According to r²SCAN+rVV10, R-3m Sr3P2O8(01-12) on P21/m HfS3(001) has a work of separation of 0.37 J/m², a shortest distance across of 3.07 Å and an interface dipole of -0.16 eV.